First-principles data

LaPt3Al2 (P6/mmm), Sn substituting for Al, 1 in 12 by r²SCAN → cell length a 5.650 angstrom, c-axis lattice parameter 3.991 angstrom, average distance from the dopant site to its 6 nearest neighbors 2.684 angstrom, ΔV/V (per-atom volumes) 1.345 %
orthorhombic Rb₂KCs₃S₆ (Imm2) by r²SCAN → average volume per atom 39.9 Å3/atom
Na4GaI5 (C2/m), (010) surface, 9.1 Å film by r²SCAN → surface energy per unit area 0.21 J/m^2
monoclinic Sn₂Au₂Sr₃(0 0 1) surface (C2/m), 15.1 Å thick by optPBE-vdW (remark: doubtful: it includes the strain energy of another functional's geometry) → surface energy per unit area 0.72 J/m^2
monoclinic CrCuSrS₃ (P2₁/m), neutral Cu self-interstitial (Cuᵢ), 24-site supercell by r2SCAN+rVV10 (remark: doubtful: the moment doesn't fit the electron count, so bands are partly filled on this k-mesh) → computed largest energy gap near the Fermi level 0.476 eV, computed HOMO-LUMO energy gap ΔEHL 0.000 eV
TaNbCSe2 (Cm) by HSE06+D3(BJ) → density of states within about 0.4 eV of the Fermi energy 0.168 states/eV per atom, mixing energy relative to Nb₂CSe₂ and Ta₂CSe₂ in the R3̄m structure -4.440 meV per atom
HP2-SiS₂, Cu substituting for Si (Cu_{Si}) (site 2 of 3), 1 in every 12 substituted by TASK (remark: doubtful: the moment doesn't fit the electron count, so bands are partly filled on this k-mesh) → total spin moment per cell 0.554 Bohr magnetons, largest on-site spin moment 0.108 Bohr magnetons
rhombohedral Sn₂Se₃(0001) surface (R3̄c), 6.5 Å thick by HSEsol → computed smallest valence-to-conduction band gap at the same k-point 1.211 eV